Computed values

crystal, space group, case, theory, remark, result
Ca3Cu2Mn2As4, P-3m1, "neutral Cu vacancy, 33-atom cell", PBEsol, -, electronic DOS in a window of about ±0.4 eV centered on the Fermi energy 0.278 states/eV per atom; net spin magnetisation per cell 0.043 μB; maximum local spin moment 3.438 μB
Sc2SnO2 (100) surface, I4/mmm, 5.3 Å thick, rVV10, -, surface energy per unit area 1.1 J/m2
YSiTe3, -, "neutral Y vacancy in a sheet, 40-atom cell", HISS, -, electron affinity χ 6.0 eV
InPS2Se2, P1, "substitutional Bi on the S site (site 1 of 2), site fraction 1/12", LDA, -, net spin magnetisation per cell 1 μB; maximum local spin moment 0.750 μB
ZrTaCSn, P-3m1, -, r2SCAN, -, mean atomic volume 17 Å³ per atom
HfZr2S4Se2, P-3m1, "neutral Se-on-S antisite (next to 3 Zr), 36-atom cell, from the pure elements", rev-vdW-DF2, doubtful: it includes the strain energy of another functional's geometry, formation enthalpy 0.6 eV
RuNi4, Immm, "(010) surface, 7.1 Å film", BEEF-vdW, doubtful: it includes the strain energy of another functional's geometry, surface energy per unit area 2.3 J/m2
Ag2SnGeBr6, R3, "neutral H interstitial, cell size N_atoms = 40", optB88-vdW, -, theoretical maximum gap around the Fermi energy 1.662 eV; theoretical E_gap (HOMO-LUMO) 0.000 eV